Compound; Space group; System; Theory; Wavenumber of the lowest-lying optical phonon at the Brillouin zone centre (negative if imaginary) [cm^-1]
NbRu2Al; Fm-3m; +1% biaxial strain in the (001) plane; r²SCAN; 197.2
1T-titanium ditelluride; P-3m1; -; HSE06+D3(BJ); 112.5
SnTi2S2Se4; C2; -; rVV10; 39.32
VNbMoP3; R3; -1.6% biaxial strain in the (0001) plane; HSE; 217.2
HfTi2AlC4; Pmmm; -; PET-OMAD-S (machine-learned potential); 114.0
HfSnS4; P3m1; -; rev-vdW-DF2; 14.45
CaVB4; P6/mmm; -; HSE; 229.2
CsAgO2; C2/c; -; HSE; 50.02
IrAuCu2; R3m; on the lattice of NiAuCu2; GGA-PBEsol; 66.44
TaNi5; P-62m; on the lattice of VNi5; r²SCAN; 154.2
TaNi; P4/mmm; on the lattice of TaPt; r²SCAN; 124.4
Zn2Cd4SeTe5; P3m1; -1.5% biaxial strain in the (0001) plane; r²SCAN; 19.99